First-principles data

| crystal | symmetry | case | method | remark | result |
|---|---|---|---|---|---|
| monoclinic HfO₂ | P2₁/c, No. 14 | (W_Hf + Si_Hf) complex, q = 0, point group C1 | HSE06 at r2SCAN's lattice | - | average distance between the defect Si atom and 3 neighboring O atoms 1.663 angstrom |
| hydroxylated α-cristobalite SiO₂(101) with 4.9 single silanols per nm² | - | etch step (*NH)3SiF + HF(g) + HF(g) → (*NH)2SiF2 + *NH2 + HF(g) (HF breaking the Si-N back bond, with a second HF as the proton's relay; NH in place of three of the site's O neighbours), lateral cell area of 1.63 nm² | ωB97M-V//r2SCAN+rVV10 | r2SCAN+rVV10 missed its lab check on barriers; a higher saddle may lie on the way; the saddle covers only a later part of the step | Ea from the adsorbed state 0.40 eV; energy of the transition state relative to the isolated reactants -0.54 eV |